DFT results

Crystal & Space group & Theory & Surface enhancement of the magnetic moment of the most magnetic element [μ_B] \\
\hline
Co2MnSn & Fm-3m & the study of a magnetic slab (r2SCAN) & 0.22 \\